diffusion of the Ti self-interstitial along the coincidence interface of C54 TiSi2(001) with N-terminated wurtzite AlN(000-1), matched at 4:9 surface cells, rotated by 0.1°, AlN strained by 2.5% and 1.9%, with a the shortest axis and c the longest by RPBE (remark: the same calculation in r2SCAN missed its lab check; an idealized interface; the defect's lowest form includes an antisite, and might come apart; a path might leave an antisite behind) -> migration barrier along the easiest direction, referenced to bulk 0.44 eV, migration barrier in the easiest direction minus the bulk's, plus the segregation energy -2.53 eV